{"formula": "Ge1 N2 O1 Si1", "sg": "P2₁", "xc": "r2SCAN+D3(BJ)-ATM", "atomic volume [Å^3/atom]": 12.7}
{"formula": "chalcopyrite CdSiAs₂", "xc": "PBEsol", "atomic volume [Å^3/atom]": 23.7}